1. 9R-BaMnO3 (space group R-3m): r2SCAN+U mass density 6.15 g/cm3, decomposition energy ΔE_d (compound minus competing phases) -27 meV atom⁻¹ [experiment: BaMnO3 (β, hexagonal, P63/mmc): density = 6.11 g/cm³ (X-ray density)]
2. ditungsten trinitride (space group #8): r2SCAN meta-GGA magnetic moment 0.00 μ_B/atom
3. KNd2CuS4 (space group #63): HSE06 hybrid DFT HSE06 birefringence at 248 nm 0.451, HSE06 refractive index at 248 nm 2.40
4. TiO (space group P-62m): r2SCAN meta-GGA electron-phonon resistivity at room temperature along the direction of highest conductivity 23.90 μΩ-cm